Simulation summary

Q: What does r2SCAN+rVV10 give for La4AuBr5 in C2/m, #12?
A: The imaginary dielectric function ε_2 (interband only) at 0.5 eV is 18, the imaginary dielectric function ε_2 (interband only) at 0.75 eV is 8.9, the imaginary dielectric function ε_2 (interband only) at 1 eV is 7.2, the imaginary dielectric function ε_2 (interband only) at 1.25 eV is 6.1, the imaginary dielectric function ε_2 (interband only) at 1.5 eV is 6.1 and the imaginary dielectric function ε_2 (interband only) at 2 eV is 4.1.

Q: What does DFT-r2SCAN give for Ag2Zn3Al2 in C2/m?
A: The imaginary dielectric function ε_2 (interband only) at 0.5 eV is 121, the imaginary dielectric function ε_2 (interband only) at 0.75 eV is 77, the imaginary dielectric function ε_2 (interband only) at 1 eV is 50, the imaginary dielectric function ε_2 (interband only) at 1.25 eV is 38, the imaginary dielectric function ε_2 (interband only) at 1.5 eV is 28 and the imaginary dielectric function ε_2 (interband only) at 2 eV is 19.

Q: What does DFT-r2SCAN give for Sc2IrPd3Si4 in P-4m2, #115?
A: The imaginary dielectric function ε_2 (interband only) at 3 eV is 14 and the imaginary dielectric function ε_2 (interband only) at 5 eV is 7.2.

Q: What does DFT-r2SCAN give for SrRh3Al2 in P6/mmm, #191?
A: The imaginary dielectric function ε_2 (interband only) at 0.5 eV is 36, the imaginary dielectric function ε_2 (interband only) at 0.75 eV is 40, the imaginary dielectric function ε_2 (interband only) at 1 eV is 50, the imaginary dielectric function ε_2 (interband only) at 1.25 eV is 29, the imaginary dielectric function ε_2 (interband only) at 1.5 eV is 20 and the imaginary dielectric function ε_2 (interband only) at 2 eV is 10.

Task: estimate the DFT-r2SCAN result for HfTaMo in Amm2, #38.
Answer: imaginary dielectric function ε_2 (interband only) at 3 eV 20 and imaginary dielectric function ε_2 (interband only) at 5 eV 8.8

Task: estimate the DFT-r2SCAN result for VRuRhAl in F-43m, #216.
Answer: imaginary dielectric function ε_2 (interband only) at 3 eV 27 and imaginary dielectric function ε_2 (interband only) at 5 eV 9.2

Q: What does r2SCAN+rVV10 give for La4Bi2AsS in Imma?
A: The imaginary dielectric function ε_2 (interband only) at 3 eV is 10 and the imaginary dielectric function ε_2 (interband only) at 5 eV is 8.3.

Q: What does DFT-r2SCAN give for CrMnZn in Imm2?
A: The imaginary dielectric function ε_2 (interband only) at 3 eV is 21 and the imaginary dielectric function ε_2 (interband only) at 5 eV is 7.3.

Q: What does DFT-r2SCAN give for DyZnTl in P63/mmc, #194?
A: The imaginary dielectric function ε_2 (interband only) at 3 eV is 14 and the imaginary dielectric function ε_2 (interband only) at 5 eV is 8.2.

Q: What does DFT-r2SCAN give for Sc6OsZn5 in Cmmm, #65?
A: The imaginary dielectric function ε_2 (interband only) at 0.5 eV is 48, the imaginary dielectric function ε_2 (interband only) at 0.75 eV is 19, the imaginary dielectric function ε_2 (interband only) at 1 eV is 10, the imaginary dielectric function ε_2 (interband only) at 1.25 eV is 8.6, the imaginary dielectric function ε_2 (interband only) at 1.5 eV is 11 and the imaginary dielectric function ε_2 (interband only) at 2 eV is 17.

Q: What does DFT-r2SCAN give for CuAuGa2Se4 in I-42m, #121?
A: The imaginary dielectric function ε_2 (interband only) at 3 eV is 5.1 and the imaginary dielectric function ε_2 (interband only) at 5 eV is 9.5.

Q: What does DFT-r2SCAN give for Sc4IrZn in F-43m?
A: The imaginary dielectric function ε_2 (interband only) at 0.5 eV is 60, the imaginary dielectric function ε_2 (interband only) at 0.75 eV is 40, the imaginary dielectric function ε_2 (interband only) at 1 eV is 40, the imaginary dielectric function ε_2 (interband only) at 1.25 eV is 28, the imaginary dielectric function ε_2 (interband only) at 1.5 eV is 21 and the imaginary dielectric function ε_2 (interband only) at 2 eV is 28.

Q: What does DFT-r2SCAN give for HfNb2Pd9 in I4/mmm, #139?
A: The imaginary dielectric function ε_2 (interband only) at 3 eV is 29 and the imaginary dielectric function ε_2 (interband only) at 5 eV is 8.4.

Task: estimate the DFT-r2SCAN result for Sc6Rh5Ge in Immm.
Answer: imaginary dielectric function ε_2 (interband only) at 3 eV 8.3 and imaginary dielectric function ε_2 (interband only) at 5 eV 12

Task: estimate the DFT-r2SCAN result for La2IrPtIn4 in Amm2.
Answer: imaginary dielectric function ε_2 (interband only) at 0.5 eV 57, imaginary dielectric function ε_2 (interband only) at 0.75 eV 29, imaginary dielectric function ε_2 (interband only) at 1 eV 21, imaginary dielectric function ε_2 (interband only) at 1.25 eV 22, imaginary dielectric function ε_2 (interband only) at 1.5 eV 21 and imaginary dielectric function ε_2 (interband only) at 2 eV 22

Q: What does DFT-r2SCAN give for Zr2Rh5Sn in Pbam, #55?
A: The imaginary dielectric function ε_2 (interband only) at 0.5 eV is 32, the imaginary dielectric function ε_2 (interband only) at 0.75 eV is 22, the imaginary dielectric function ε_2 (interband only) at 1 eV is 24, the imaginary dielectric function ε_2 (interband only) at 1.25 eV is 27, the imaginary dielectric function ε_2 (interband only) at 1.5 eV is 25 and the imaginary dielectric function ε_2 (interband only) at 2 eV is 32.

Task: estimate the DFT-r2SCAN result for AcHg2Al2 in P4/nmm, #129.
Answer: imaginary dielectric function ε_2 (interband only) at 0.5 eV 50, imaginary dielectric function ε_2 (interband only) at 0.75 eV 38, imaginary dielectric function ε_2 (interband only) at 1 eV 24, imaginary dielectric function ε_2 (interband only) at 1.25 eV 23, imaginary dielectric function ε_2 (interband only) at 1.5 eV 23 and imaginary dielectric function ε_2 (interband only) at 2 eV 26

Task: estimate the r2SCAN+U result for CsCr3F9 in P6/mmm, #191.
Answer: imaginary dielectric function ε_2 (interband only) at 0.5 eV 0.01, imaginary dielectric function ε_2 (interband only) at 0.75 eV 1.3, imaginary dielectric function ε_2 (interband only) at 1 eV 2.2, imaginary dielectric function ε_2 (interband only) at 1.25 eV 1.0, imaginary dielectric function ε_2 (interband only) at 1.5 eV 0.26 and imaginary dielectric function ε_2 (interband only) at 2 eV 0.06

Task: estimate the DFT-r2SCAN result for SrAu10Zn2 in Fmmm, #69.
Answer: imaginary dielectric function ε_2 (interband only) at 3 eV 6.3 and imaginary dielectric function ε_2 (interband only) at 5 eV 5.1

Task: estimate the DFT-r2SCAN result for LaTiIr2Zn in I-4m2.
Answer: imaginary dielectric function ε_2 (interband only) at 3 eV 17 and imaginary dielectric function ε_2 (interband only) at 5 eV 8.6

Q: What does DFT-r2SCAN give for Ti2GaSi in Amm2, #38?
A: The imaginary dielectric function ε_2 (interband only) at 0.5 eV is 35, the imaginary dielectric function ε_2 (interband only) at 0.75 eV is 35, the imaginary dielectric function ε_2 (interband only) at 1 eV is 28, the imaginary dielectric function ε_2 (interband only) at 1.25 eV is 26, the imaginary dielectric function ε_2 (interband only) at 1.5 eV is 22 and the imaginary dielectric function ε_2 (interband only) at 2 eV is 20.

Q: What does r2SCAN+rVV10 give for LaAg2SnSe4 in P2/m, #10?
A: The imaginary dielectric function ε_2 (interband only) at 0.5 eV is 3.8, the imaginary dielectric function ε_2 (interband only) at 0.75 eV is 4.3, the imaginary dielectric function ε_2 (interband only) at 1 eV is 2.9, the imaginary dielectric function ε_2 (interband only) at 1.25 eV is 3.2, the imaginary dielectric function ε_2 (interband only) at 1.5 eV is 5.9 and the imaginary dielectric function ε_2 (interband only) at 2 eV is 6.1.

Q: What does DFT-r2SCAN give for V6C2N in P-31m, #162?
A: The imaginary dielectric function ε_2 (interband only) at 3 eV is 20 and the imaginary dielectric function ε_2 (interband only) at 5 eV is 8.1.

Q: What does DFT-r2SCAN give for La3AuAl3Sn2 in P-62m, #189?
A: The imaginary dielectric function ε_2 (interband only) at 0.5 eV is 29, the imaginary dielectric function ε_2 (interband only) at 0.75 eV is 21, the imaginary dielectric function ε_2 (interband only) at 1 eV is 36, the imaginary dielectric function ε_2 (interband only) at 1.25 eV is 35, the imaginary dielectric function ε_2 (interband only) at 1.5 eV is 30 and the imaginary dielectric function ε_2 (interband only) at 2 eV is 25.